Relaxed structures from a DFT study of the aqueous cleavage of the Si-O bond of Si(CH=CH2)(OH)2-OSiH3 (a cluster model of a low-k film or a silane's monolayer) by water (helped by H3PO4); 3 further explicit waters

They can include metastable forms and fragments. Learned potentials proposed many of the starting structures.

The products' complex (2 C, 19 H, 11 O, 1 P and 2 Si atoms, singlet), relaxed in B3LYP-D4 in a continuum of water:
35
pbc="F F F"
C -2.892 -2.607 0.962
C -2.897 -1.78 -0.098
Si -1.765 -0.338 -0.272
O -2.537 1.126 -0.172
O -1.081 -0.405 -1.746
O 1.094 -2.3 0.862
Si 0.809 -3.794 0.198
O 3.029 -0.729 0.039
O 2.038 1.808 -0.081
P 1.407 2.582 1.03
O 2.434 3.326 1.976
O 0.546 3.788 0.561
O 0.573 1.673 1.996
O -1.135 3.277 -1.258
O 0.665 1.534 -2.407
O -0.656 -0.332 0.953
H -2.203 -2.465 1.802
H -3.575 -3.461 1.036
H -3.613 -1.977 -0.908
H -2.993 1.36 0.651
H -0.423 0.284 -2.031
H 2.083 -4.544 0.069
H 0.181 -3.672 -1.141
H -0.112 -4.501 1.114
H 1.859 -1.742 0.516
H 3.327 -0.92 -0.863
H 2.672 0.193 0.005
H 3.071 2.747 2.431
H -0.164 3.59 -0.18
H -0.563 2.771 -1.88
H -1.732 2.59 -0.881
H 1.216 1.501 -3.202
H 1.276 1.629 -1.635
H -0.022 -1.105 0.989
H 0.082 0.891 1.566
